Calculated properties

Calculations on tetragonal Al₂CoIr in P4/mmm, no. 123 (biaxially strained by +2% in the (001) plane) with r2SCAN meta-GGA yield a strain component in the direction normal to (001) of -1.311 %.
With mBEEF, we obtain for tetragonal Ba₂CaRuSe₆ in I4/m, no. 87 a theoretical VBM–CBM gap of 0.2 eV.
With vdW-DF-cx, we obtain for rhombohedral Br₆CdOs in R3̄, no. 148 a cell volume per atom of 26 Å³ per atom.
With mBEEF, we obtain for tetragonal CsFeSb in P4/nmm, no. 129 (at a pressure of 2 GPa) an electronic DOS in a window of about ±0.2 eV centered on the Fermi energy of 0.510 states/eV per atom and a maximum atom-resolved spin moment of 2.897 μ_B.
With MACE-MPA-0 (machine-learned potential), we obtain for trigonal Ga₈HfMn₃ in P3m1, no. 156 a cell volume per atom of 16 Å³ per atom.
With LDA (VWN), we obtain for LiRhSe2 in P-3m1 (at 8 GPa) a theoretical VBM–CBM gap of 0.2 eV.
With HSE06+D3, we obtain for triclinic C₃₈H₅₂N₂Te₂ in P1̄, no. 2 a cell volume per atom of 9 Å³ per atom.
Calculations on Bi2GeO5 in Cmc21 (-2% biaxial strain in the (100) plane) with r2SCAN meta-GGA (remark: doubtful) yield a hole conductivity effective mass (directional harmonic mean) of 1.562 m_0.